| Formula | Case | Method | VBM depth below vacuum [eV] |
|---|---|---|---|
| HfO2 | (100)-oriented film, about 8 Å thick | r²SCAN | 7.49 |